CuZn2AlSe4 (copper zinc aluminum selenide) (No. 121), self-trapped electron / r2SCAN (remark: no self-trapped carrier was found) / trapping energy 0.00 eV
PdP2 (palladium phosphide) (No. 15), self-trapped hole / r2SCAN (remark: no self-trapped carrier was found) / trapping energy 0.00 eV
TmRbP4O12 (No. 14), self-trapped hole / r2SCAN / trapping energy 1.06 eV / level above valence band 2.58 eV / distortion energy 1.52 eV
BaMg(CO3)2 (R-3), self-trapped electron / r2SCAN / trapping energy 1.62 eV / level below conduction band 4.30 eV / distortion energy 2.68 eV / hopping barrier 1.05 eV